When Cr2GaN [R3m] (spins alternating (11-20) planes) is calculated with vdW-DF-C09, the magnetic moment per atom is 0.00 Bohr magnetons per atom.
We ran HSE06 on tetragonal CaFeIrGe<sub>2</sub> [I-4m2] and found that its magnetic moment per atom is 0.64 Bohr magnetons per atom.
When tetragonal Ta<sub>3</sub>Fe<sub>2</sub>Cu [P4/mmm] is calculated with r2SCAN, the magnetic moment per atom is 0.36 Bohr magnetons per atom.
We ran HSE06 on tetragonal Mn<sub>2</sub>CoInN [P4/mmm] (+2% biaxial strain in the (001) plane, other dimensions held) and found that its magnetic moment per atom is 1.59 Bohr magnetons per atom.